r²SCAN with a full core hole gives an O atom (neighbours Ga at 1.85 Å (which has 4 O), Zn at 1.97 Å (4 O), In at 2.24 Å (6 O), Zn at 2.47 Å (4 O)) in amorphous 5:1:3 indium-gallium-zinc oxide (quenched structure 2, no defects, broadening of 1 eV, energy axis shifted so the ZnO peak matches experiment) (remark: such values missed their lab check; a learned potential made the glass) a rising-edge energy at 0.25 Mb in the O K-edge absorption spectrum of 532.00 eV, an O K-edge XAS centroid (528–548 eV) of 538.12 eV, an O K-edge NEXAFS peak position (1st of 2) of 534.0 eV and a position of the 2nd of 2 oxygen K-edge absorption peaks of 537.0 eV. LAK with a full core hole on r²SCAN geometries predicts that an O atom (neighbours Zn at 1.97 Å (which has 5 O), In at 2.06 Å (5 O), In at 2.06 Å (5 O)) in a-InGaZnO4 at a low density of 5.24 g/cm³ (quenched structure 2, no defects, broadening of 1 eV, energy axis shifted so the ZnO peak matches experiment) (remark: such values missed their lab check; a learned potential made the glass) has a rising-edge energy at 0.25 Mb in the O K-edge absorption spectrum of 531.07 eV, an O K-edge XAS centroid (528–548 eV) of 538.31 eV, an O K-edge NEXAFS peak position (1st of 3) of 533.5 eV, a position of the 2nd of 3 oxygen K-edge absorption peaks of 540.4 eV and an O K-edge XANES peak position (peak 3 of 3) of 545.3 eV. r²SCAN with half a core hole gives an O atom (of a hydroxyl; neighbours Zn at 1.98 Å (which has 4 O), Zn at 2.09 Å (4 O), Zn at 2.13 Å (5 O); H at 1.026 Å; 1.03 Å from the defect) at interstitial H (charge +1; as a hydroxyl; nearest metals Zn at 2.3 Å, Zn at 2.3 Å, Zn at 2.5 Å, Zn at 2.5 Å and In at 2.6 Å) in amorphous In-Zn-O with In:Zn = 1:3 (1 eV broadening, energies calibrated against the measured ZnO peak) (remark: such values missed their lab check; a learned potential made the glass) a rising-edge energy at 0.25 Mb in the O K-edge absorption spectrum of 533.58 eV, an O K-edge XAS centroid (528–548 eV) of 539.98 eV, an O K-edge NEXAFS peak position (1st of 2) of 540.6 eV and a position of the 2nd of 2 oxygen K-edge absorption peaks of 545.9 eV. LAK with a full core hole on r²SCAN geometries gives an O atom (neighbours Ga at 1.80 Å (which has 4 O), In at 2.11 Å (5 O), In at 2.17 Å (5 O); 1.6 Å from the defect) at an O vacancy (charge +2; the missing O was bonded to 2 In, 1 Ga and 1 Zn; nearest metals Zn at 2.0 Å, Ga at 2.4 Å, In at 2.4 Å, In at 2.4 Å and Zn at 3.2 Å) in amorphous 2:1:2 indium-gallium-zinc oxide (1 eV broadening, energies calibrated against the measured ZnO peak) (remark: such values missed their lab check; a learned potential made the glass; includes a lasting rearrangement of the glass) a rising-edge energy at 0.25 Mb in the O K-edge absorption spectrum of 531.88 eV, an O K-edge XAS centroid (528–548 eV) of 538.71 eV, an O K-edge NEXAFS peak position (1st of 4) of 533.5 eV, a position of the 2nd of 4 oxygen K-edge absorption peaks of 535.7 eV, an O K-edge XANES peak position (peak 3 of 4) of 541.0 eV and an E_peak (O K-edge XAS, peak 4 of 4) of 546.1 eV. r²SCAN with half a core hole predicts that an O atom (neighbours Zn at 1.90 Å (which has 4 O), Ga at 1.97 Å (5 O), In at 2.05 Å (6 O)) in amorphous 2:1:1 indium-gallium-zinc oxide (quenched structure 3, no defects, broadening of 1 eV, energy axis shifted so the ZnO peak matches experiment) (remark: such values missed their lab check; a learned potential made the glass) has a rising-edge energy at 0.25 Mb in the O K-edge absorption spectrum of 531.46 eV, an O K-edge XAS centroid (528–548 eV) of 538.81 eV, an O K-edge NEXAFS peak position (1st of 4) of 534.6 eV, a position of the 2nd of 4 oxygen K-edge absorption peaks of 537.4 eV, an O K-edge XANES peak position (peak 3 of 4) of 541.2 eV and an E_peak (O K-edge XAS, peak 4 of 4) of 544.2 eV. r²SCAN with half a core hole gives an O atom (neighbours Ga at 1.85 Å (which has 4 O), Ga at 1.87 Å (5 O), Ga at 1.90 Å (5 O)) in amorphous-phase Ga2O3 (quenched structure 4, no defects, broadening of 1 eV, energy axis shifted so the ZnO peak matches experiment) (remark: such values missed their lab check; a learned potential made the glass) a rising-edge energy at 0.25 Mb in the O K-edge absorption spectrum of 533.00 eV, an O K-edge XAS centroid (528–548 eV) of 539.81 eV, an O K-edge NEXAFS peak position (1st of 2) of 535.1 eV and a position of the 2nd of 2 oxygen K-edge absorption peaks of 539.6 eV. LAK with a full core hole on r²SCAN geometries predicts that an O atom (of a hydroxyl; neighbours Zn at 1.96 Å (which has 5 O), Zn at 2.05 Å (4 O), In at 2.25 Å (5 O); H at 0.976 Å; 0.98 Å from the defect) at interstitial H (charge +1; as a hydroxyl; nearest metals Zn at 2.3 Å, Zn at 2.5 Å, In at 2.7 Å, Zn at 2.7 Å and In at 2.9 Å) in amorphous In-Zn-O with In:Zn = 1:1 (1 eV broadening, energies calibrated against the measured ZnO peak) (remark: such values missed their lab check; a learned potential made the glass; includes a lasting rearrangement of the glass) has a rising-edge energy at 0.25 Mb in the O K-edge absorption spectrum of 533.94 eV, an O K-edge XAS centroid (528–548 eV) of 539.33 eV, an O K-edge NEXAFS peak position (1st of 2) of 537.5 eV and a position of the 2nd of 2 oxygen K-edge absorption peaks of 544.4 eV. r²SCAN with a full core hole gives an O atom (neighbours Ga at 1.86 Å (which has 5 O), Zn at 1.96 Å (4 O), In at 2.08 Å (6 O); 2.16 Å from the defect) at an O vacancy (charge +2; the missing O was bonded to 2 In and 1 Ga; nearest metals In at 2.2 Å, In at 2.5 Å, Ga at 3.0 Å, Ga at 3.1 Å and In at 3.3 Å) in amorphous 3:1:2 indium-gallium-zinc oxide (1 eV broadening, energies calibrated against the measured ZnO peak) (remark: such values missed their lab check; a learned potential made the glass; includes a lasting rearrangement of the glass) a rising-edge energy at 0.25 Mb in the O K-edge absorption spectrum of 531.78 eV, an O K-edge XAS centroid (528–548 eV) of 538.32 eV, an O K-edge NEXAFS peak position (1st of 2) of 534.5 eV and a position of the 2nd of 2 oxygen K-edge absorption peaks of 539.1 eV.